Within DFT-r2SCAN, the fcc Fe(111) surface is found to have a workfunction of 4.80 eV. When Fe (γ, Fm-3m) is measured, the work function is 4.31 eV (thermionic).

The (110) surface of Ni3B [Pnma] (no spin) was studied in r2SCAN+rVV10, where its workfunction equals 5.28 eV.

the CdNi₂MnSb₂(110) surface [I4̄2d] was studied in DFT-r2SCAN, where its workfunction equals 4.48 eV.

Within DFT-r2SCAN, the Ti₅C₄O₂(0001) surface [R3̄m] is found to have a workfunction of 5.98 eV.

Within DFT-r2SCAN, the AlRu₆Ti₃Si₂(110) surface [Immm] is found to have a workfunction of 3.94 eV.

Within DFT-r2SCAN, the PbSiC₂(112̄0) surface [P3m1] is found to have a workfunction of 4.83 eV.

Within r2SCAN+rVV10, the Sn₃Ca₉Na₂O₄(021) surface [Cmmm] is found to have a workfunction of 2.43 eV.

the Al₂RhFe(101) surface [I4/mmm] was studied in DFT-r2SCAN, where its workfunction equals 4.20 eV.

the Ni₂Co₅(421) surface [C2/m] was studied in DFT-r2SCAN, where its workfunction equals 4.42 eV.

the Fe₅MnSi₄(312̄) surface [C2/m] was studied in DFT-r2SCAN, where its workfunction equals 4.66 eV.

the Ni₂Y₃(001) surface [C2/m] was studied in DFT-r2SCAN, where its workfunction equals 3.37 eV.

the AlAu(101) surface [Pnma] was studied in DFT-r2SCAN, where its workfunction equals 4.78 eV.

Within DFT-r2SCAN, the Al₂Pd₈CaNa(203) surface [P4/nmm] is found to have a workfunction of 4.06 eV.

the Ga₃Ta₂Zr₃C(001) surface [Cmcm] was studied in DFT-r2SCAN, where its workfunction equals 3.22 eV.

Within DFT-r2SCAN, the Ti₂HfN₃(010) surface [Cmcm] is found to have a workfunction of 2.36 eV.

the Zr₂CO(0001) surface [R3̄m] was studied in DFT-r2SCAN, where its workfunction equals 4.20 eV.